DFT results

HSE06+D3(BJ) predicts that Sb2Se2Te [R3m] (+1% uniaxial strain along [0001]) has a theoretical direct gap Eg,dir of 0.486 eV.
LDA gives Ba2OS [R-3m] a theoretical direct gap Eg,dir of 1.937 eV.
rVV10 predicts that NiO2 [P63mc] (+1.5% biaxial strain in the (0001) plane, other dimensions held) (remark: doubtful: it relaxed to a cell whose proportions differ from the given one's by over 8%) has a theoretical direct gap Eg,dir of 0.938 eV.
vdW-DF-cx predicts that HgZn4Se3Te2 [Imm2] has a theoretical direct gap Eg,dir of 0.301 eV.
r2SCAN gives MgCd5S4Se2 [Cm] a theoretical direct gap Eg,dir of 1.683 eV.
HSE12s predicts that In2Ga2PAs3 [P3m1] (under an applied pressure of 2 GPa) has a theoretical direct gap Eg,dir of 0.729 eV.
HSE06 predicts that Zn2CdHgS3Se [Amm2] has a theoretical direct gap Eg,dir of 1.569 eV.
HSE06 gives Al3AsSb2 [P3m1] (under an applied pressure of 0.5 GPa) a theoretical direct gap Eg,dir of 1.127 eV.
r2SCAN predicts that NaYSeTe [R3m] has a theoretical direct gap Eg,dir of 2.626 eV.
HSE06 predicts that InAl3P3Sb [Amm2] has a theoretical direct gap Eg,dir of 0.745 eV and a hole eff. mass (directional harmonic avg.) of 0.228 m_e.
LAK gives wurtzite MgTe [P63mc] (+3% biaxial strain in the (0001) plane) a theoretical direct gap Eg,dir of 2.886 eV. In experiments on unstrained MgTe (β, wurtzite, P63mc), the band gap is 3.49 eV (direct).
RS-DDH predicts that Fr2PdH6 [Fm-3m] (under an applied pressure of 4 GPa) has a theoretical direct gap Eg,dir of 5.276 eV.
mBEEF predicts that KInH2F4 [I422] has a theoretical direct gap Eg,dir of 4.611 eV.
r2SCAN+D3(BJ) gives CaAgAs [P6_3mc] (cell parameters taken from CaAgSb) (remark: doubtful: the gap is so narrow that the bands may be crossed or inverted) a theoretical direct gap Eg,dir of 0.077 eV.
HLE17 predicts that Al2AsBi [I-42d] has a theoretical direct gap Eg,dir of 0.776 eV.
MS2 gives MgZn3Se2Te2 [P3m1] (at 4 GPa) a theoretical direct gap Eg,dir of 1.291 eV.
HSE06 predicts that LiMgBi [R-3m] has a theoretical direct gap Eg,dir of 1.317 eV. In experiments on LiMgBi (antifluorite type, F-43m), the band gap is 0.4 eV.
revPBE0 predicts that α-NaFeO2-type SrHfN2 has a theoretical direct gap Eg,dir of 2.557 eV.
MS-PBEl predicts that HfTeSe [C2/m] (biaxially strained by +0.75% in the (100) plane) (remark: doubtful: the gap is so narrow that the bands may be crossed or inverted) has a theoretical direct gap Eg,dir of 0.275 eV.
DD-r2SCANH predicts that AlGaSb2O8 [P2] (biaxially strained by +1% in the (001) plane) has a theoretical direct gap Eg,dir of 4.809 eV.
HSE06 predicts that InAlPAs [Pmm2] has a theoretical direct gap Eg,dir of 1.882 eV.
TPSS gives Ra4SrO5 [I4/m] a theoretical direct gap Eg,dir of 2.077 eV.
HSE06 gives ZnSnSe3 [R-3] a theoretical direct gap Eg,dir of 1.278 eV.
vdW-DF3-opt2 gives Ga2PAs [P3m1] (+1.12% shear strain between [11-20] and [1-100]) a theoretical direct gap Eg,dir of 0.703 eV. In experiments on GaP0.5As0.5 (alloy, F-43m), the smallest direct gap is 2.04 eV (polycrystal, 1e+17 carriers per cm³, 300 K, electroreflectance).